DFT results

According to LC-ωPBE-D3(BJ)/SMD//B3LYP-D4, the aqueous cleavage of the Si-Si bond of SiH3-SiH3 (a cluster model of silicon) by water (helped by H3PO4) (3 further explicit waters, etchant at 1 mol/L, direct path with no adduct) (remark: this method missed its lab check) has a Δ‡G at 25 °C (greatest increase from the reactants or any preceding local minimum) of 153.6 kJ/mol and a log10 of the per-bond transition state theory rate in s⁻¹ at 25 °C in 1 M etchant of -14.1.
According to transition-state theory on r²SCAN+rVV10, RuO4 adsorbed on a full inhibitor layer of trichloro(propyl)silane (bound by Si(nPr)Cl3 → SiC3H7Cl2* + Cl*; 2.0 per nm²) on bare Cu(111) (1.48 nm² cell, gas at 10 Pa) (remark: not checked against measurements; it binds more strongly between the inhibitors; with estimated vibrations) has a base-10 logarithm of the equilibrium fractional coverage of the intact adsorbate at 250 °C, without reactions of -5.6.
At the ωB97X-D3(BJ) level, gaseous WSF3⁺ (singlet, cation of: trifluorosulfidotungsten) shows a Hirshfeld charge on W of 1.06 e, a Hirshfeld charge on S of 0.17 e and a charge on each fluorine atom by Hirshfeld partitioning of -0.08 e.
At the ωB97X-D3(BJ) level, the vapor-phase conversion of SiCl₄ and AlH₃ into SiHCl₃ and AlH₂Cl by exchange of ligands shows a ΔSTS (298 K, 1 bar, singlet, step 1 of 2, vs. separated reactants) of -138.3 J/(mol K) and a vibrational zero-point term in H(TS) − H(separated reactants) for elementary step 1 of 2 along the singlet route of 9.1 kJ/mol.
At the rev-vdW-DF2 level, O₂_S in free-standing monolayer 1T-SnS₂ (remark: such values missed their lab check) shows an E(+2/0) - E_VBM of 0.00 eV, an E_CBM - E(+2/0) of 1.49 eV and a defect level ε(+2/0) with respect to the vacuum level of -6.95 eV.
According to CCSD(T)//PBE0-D3(BJ), the gas-phase reaction As(OEt)3 + H2O → As(OH)(OEt)2 + EtOH (remark: not checked against measurements) has an enthalpy of reaction at 298 K of 5.6 kJ/mol.
At the transition-state theory on rev-vdW-DF2//r²SCAN+rVV10 level, the reaction HfI4 → HfI3* + I* at a full inhibitor layer of butylphosphonic acid (bound by BuPO3H2 → PC4H10O3* + ½ H2; 5.4 per nm²), less one molecule per cell, on clean W(110) (1.48 nm² cell, gas at 10 Pa) (remark: not checked against measurements; from a constrained structure, not a true saddle; the inhibitors move aside, over an unknown barrier; the product can fall back, so it assumes a further step that takes 1 s; the reference layer relaxed to a lower form; the top may be a constrained point on the way into the layer; with estimated vibrations) shows a common logarithm of the net per-site reaction rate in s⁻¹ at 150 °C, competition from other reactions ignored of -23.8, a common logarithm of the net per-site reaction rate in s⁻¹ at 250 °C, competition from other reactions ignored of -22.0 and a common logarithm of the net per-site reaction rate in s⁻¹ at 350 °C, competition from other reactions ignored of -20.8.
At the transition-state theory on r²SCAN+rVV10 with PBEsol's prefactor level, an isolated Ti adatom on Ti(0001) (remark: this method missed its lab check on barriers) shows a single-path hopping rate in the most favorable direction at 25 °C of 4.5e+07 s⁻¹, a single-path hopping rate in the most favorable direction at 100 °C of 3.5e+08 s⁻¹, a single-path hopping rate in the most favorable direction at 250 °C of 3.6e+09 s⁻¹ and a single-path hopping rate in the most favorable direction at 400 °C of 1.3e+10 s⁻¹.
According to PBEsol, tantalum mononitride (P6̄m2, No. 187) (WC-type structure, in shear on (0001) along [2-1-10], other stresses relaxed) (remark: not checked against measurements; in r2SCAN an instability sets in before the peak) has an engineering shear strain γ at the ideal shear strength of 24.5 %.
At the r2SCAN level, barium titanium oxide (P4mm, No. 99) (tetragonal perovskite structure, in tension along [110], other stresses relaxed) (remark: in r2SCAN the structure is unstable, or nearly so, even before it's strained) shows a [001] lateral strain at a longitudinal tensile strain of 30% of -8.5 %, a [001] lateral strain at a longitudinal tensile strain of 32.5% of -8.7 %, a [001] lateral strain at a longitudinal tensile strain of 35% of -8.9 %, a [001] lateral strain at a longitudinal tensile strain of 37.5% of -9.0 %, a [001] lateral strain at a longitudinal tensile strain of 40% of -9.3 % and a [001] lateral strain at a longitudinal tensile strain of 42.5% of -9.3 %.
At the PBE0-D3(BJ)//ωB97X-D3(BJ) level, the gas-phase dissociative ionization e⁻ + In(CH2Ph)Cl2 → In(CH2Ph)Cl + Cl⁺ + 2 e⁻ (remark: not checked against measurements) shows a thermochemical threshold Eth(0 K) of 16.66 eV.
According to r²SCAN with semicore states, an O atom (bonded to 1 Ga and 2 Zn at 1.83 to 2.02 Å) in a-InGaZnO₄ (cooling rate 3 K/ps) (defect-free, quenched sample 7) (remark: such values missed their lab check; a learned potential made the glass) has a ¹⁷O quadrupolar coupling constant C_Q of 3.66 MHz.
At the r2SCAN level, a Zn atom (neighbours O at 1.92, 2.01 and 2.03 Å; H at 1.61 Å; nearest metal Zn at 2.78 Å; 1.61 Å from the defect) at an O vacancy holding one H (charge 0; as H on metal; the missing O was bonded to 1 Ga and 3 Zn; nearest metals Ga at 2.0 Å, Zn at 2.0 Å, Zn at 2.3 Å, Zn at 2.6 Å and Ga at 3.5 Å) in non-crystalline Ga-Zn oxide of metal composition Ga:Zn = 1:2 (remark: a learned potential made the glass; this form is never the stable one in HSE06) shows a s-projected atomic spin population (PAW sphere) of 0.006 electrons, a spin-up minus spin-down p occupancy of the atom's PAW sphere of 0.007 electrons and a local d spin magnetization in the PAW sphere of 0.003 electrons.
At the r²SCAN+rVV10 level, isolated In atom on a suspended pristine 1T-PtSe₂ monolayer (remark: not checked against measurements; a trap on the path costs more to leave) shows a through-sheet diffusion barrier from where the atom lands of 1.77 eV.
At the ωB97M-V//r²SCAN+rVV10 level, the reaction Al* + 3 F* + Hhfac(g) → Al vacancy + AlF2(hfac)(g) + HF(g) at a top Al atom (originally bonded to 5 F) on amorphous form of AlF₃ (1.39 nm² cell) (remark: r2SCAN+rVV10 missed its lab check on which materials etch; one site of one small amorphous model) shows a net reaction energy per atom removed of 3.27 eV.
At the r²SCAN+rVV10 level, layered hexagonal (held flat) ZnO with Mg on 33.3% of the cation sites (stress-free, one quasi-random Zn32Mg16O48 cell) (remark: not checked against measurements) shows an energy above the wurtzite phase of 42.2 meV per formula unit.
At the PBEsol level, the band of the C-H stretch of CH2 bonded to C and N (the lower in wavenumber of 2 such; one mode per cell) at the reacting site before the step O-H* + O-Hf(NEtMe)3* → (O)2Hf(NEtMe)2* + HNEtMe (earlier: Hf(NEtMe)4 binds at O-H and loses NEtMe as HNEtMe) on amorphous SiO₂ slab bearing 4.1 OH per square nanometer of surface (1.5 nm² cell) (remark: not checked against measurements; one small patch, and a learned potential made the glass) shows an IR intensity per cell with the field normal to the surface of 3.9 km/mol.
According to r²SCAN + harmonic transition-state theory, a regular O atom near the interface of amorphous SiO2 on amorphous InGaZnO4 (1.2 Å into the amorphous InGaZnO4 from interface 2, total charge +1, reaction: O-H → H on another O, sought towards the channel's middle) (remark: one path at one site in one model; only H's modes are counted; no tunnelling; not checked against measurements) has a KIE (kH/kD) of the reverse reaction at 125 °C of 3.7 and a KIE (kH/kD) of the reverse reaction at 400 °C of 2.3.
At the r2SCAN level, an In₂S₃ monolayer (α-In₂Se₃ prototype) (at -4% biaxial strain, uniform polarization reversal at fixed lattice) (remark: not checked against measurements; rough) shows a barrier out of a deeper well on the path of 109 meV per 5-atom cell.
According to r2SCAN, As at the Al position (As_{Al}) in aluminium nitride (charge -2, atom: N with 3 Al at 1.84 to 1.88 Å and 1 As at 2.02 Å, 2.0 Å from the defect) has a N Bader charge q (ground state) of -2.12 e and a N Bader charge variation ΔQ with respect to the perfect lattice of 0.28 e.
According to binary-encounter-Bethe (BEB) theory on Hartree-Fock orbitals with an ωB97M-V threshold, gaseous HfCl4(C2H4) (name: tetrachloro(ethylene)hafnium) (remark: not checked against measurements; Hartree-Fock's electronic state may differ from DFT's) has an electron collisional ionisation rate coefficient in a Maxwellian plasma with kT_e = 2 eV of 2.6e-16 m³/s, an electron collisional ionisation rate coefficient in a Maxwellian plasma with kT_e = 3 eV of 2.8e-15 m³/s, an electron collisional ionisation rate coefficient in a Maxwellian plasma with kT_e = 5 eV of 2.3e-14 m³/s and an electron collisional ionisation rate coefficient in a Maxwellian plasma with kT_e = 10 eV of 1.3e-13 m³/s.
At the PBE0-D3(BJ) level, the gas-phase reaction ZnMe(Me-amd) → ZnMe + Me-amd (Me-amd: N,N'-dimethylacetamidinato) shows a closest Zn···N distance to the leaving ligand in the undissociated reactant of 2.023 Å, a maximum Zn-N distance to the leaving ligand in the reactant of 2.033 Å, an overall Wiberg-Mayer bond order between the leaving ligand and the rest of the complex of 0.45, a q_Bader(LG), reactant (LG = leaving group) of -0.60 e and an electronic dissociation energy to unrelaxed fragments of 380 kJ/mol.
At the r²SCAN-D4/SMD//B3LYP-D4 level, the aqueous oxidation of the Si-Si bond of Si(SiH3)2(OH)-SiH3 (a cluster model of silicon) by HO2⁻ (no further explicit waters, etchant at 1 mol/L, multistep oxidation) (remark: this method missed its lab check; with so few waters the separated reactants lie too high, so the etchant seems too reactive) shows a Δ‡G at 25 °C (greatest increase from the reactants or any preceding local minimum) of 46.4 kJ/mol and a log10 of the per-bond transition state theory rate in s⁻¹ at 25 °C in 1 M etchant of 4.7.
At the rev-vdW-DF2 level, vanadium on W's site in free-standing monolayer 2H-WS₂ (remark: a lower bound, as the guest's own compounds aren't counted; not checked against measurements) shows a formation energy of the neutral defect under W-rich conditions, with μ_V referenced to bcc V of 0.07 eV and a formation energy of the neutral defect under S-rich conditions, with μ_V referenced to bcc V of -2.42 eV.
According to DD-RSH-CAM, Pd on In's site in zinc-blende InP (F-43m) has a PL FWHM (300 K, electron capture, initial charge 0) of 0.22 eV.
According to ωB97M-V//r²SCAN+rVV10, the reaction H2(g) + Cl* → H* + HCl(g) (exchange with a surface group; the molecule's H atom bonds to the surface group's Cl atom, and the rest of the molecule stays on the surface) at a surface Ga atom at the trench's edge on otherwise bare β2(2×4)-reconstructed GaAs(001) surface (a neighbouring As bears H, 2.55 nm² cell) (remark: not checked against measurements) has an activation barrier from the adsorbed state of 1.64 eV, an apparent activation energy (TS relative to the separated reactants) of 1.49 eV, a barrier for the back reaction of the adsorbed products of 0.87 eV and a maximum uphill energy along the full pathway through desorption, from any state to any later one of 1.64 eV.
At the HSE06-D3(BJ)//r²SCAN+rVV10 level, the reaction B(CH3)3(g) → B(CH3)2* + CH3* (dissociative adsorption; B(CH3)2 goes to the C atom and CH3 to the Si atom) at an atom of a step's edge and a top atom bonded to it (bare Si and bare C) on otherwise H-covered 4H-SiC(000-1) with bilayer steps (2.62 nm² cell) (remark: not checked against measurements) shows an E_ads before reaction (negative = bound) of -1.09 eV and a reaction energy relative to the separated reactants of -3.02 eV.
At the ωB97M-V//r²SCAN+rVV10 with a CCSD(T) cluster correction level, the reaction MoO2Br* + H2 → MoHOBr(OH)* on β-Si3N4(0001) with 6.0 OH and 6.0 NH per nm², carrying the product of O-H* + MoO2Br2 → O-MoO2Br* + HBr (1.50 nm² cell) (remark: not checked against measurements; the reference surface relaxed to a lower form; the slab has a lower form) shows an apparent barrier (transition state vs. separated reactants) of 1.70 eV and a reaction energy before product desorption, relative to the separated reactants of 0.36 eV.
According to PBE0-D3(BJ)/SMD//B3LYP-D4, aqueous-phase Ge–H bond cleavage by H2O in a GeH₂(GeH₃)–H cluster representing germanium (3 further explicit waters, in pure water, direct path with no adduct) (remark: this method missed its lab check; the change with temperature is unreliable; ωB97M-V's barriers for Ge and SiGe are far above those from measured etch rates) has a base-10 logarithm of the per-bond Eyring rate (s⁻¹) in neat water at 80 °C of -14.8 and a base-10 logarithm of the per-bond Eyring rate (s⁻¹) in neat water at 160 °C of -11.2.
At the r²SCAN on r²SCAN+rVV10 geometries level, one H2O molecule in FSG dielectric (SiOF) with [F] = 7 at.% (Si₃₆F₈O₆₈) (at one cell's bottleneck, in a ring of 7 Si and 7 O atoms, centred 2.08 Å from the nearest atom of the undisturbed glass, closest contact H to O 2.17 Å) (remark: not checked against measurements; the glass is a bond-switching model; one of the path's saddles is unconfirmed, so the barrier may be too low) shows a gas permeation barrier, taken as the maximum insertion energy along the easiest path through the glass with respect to the free gas of 0.19 eV and an ETS − E_min for diffusion (TS: highest point of the easiest path through the glass, min: lowest-energy site) of 0.58 eV.
At the LAK on r²SCAN geometries level, an O atom (bonded to 1 In, 1 Ga and 1 Zn at 1.86 to 2.22 Å) in amorphous 2:1:3 indium-gallium-zinc oxide (defect-free, quenched sample 2) (remark: such values missed their lab check; a learned potential made the glass) shows a ¹⁷O quadrupolar coupling constant C_Q of 4.18 MHz.
According to a collision-limit estimate on ωB97M-V//PBE0-D3(BJ), the gas-phase reaction Mg(acac)2(OMe2) → Mg(acac)2 + Me2O (acac: acetylacetonato) (remark: not checked against measurements) has a log10 of an upper bound on the high-pressure rate constant in s⁻¹ at 200 °C of 12.6.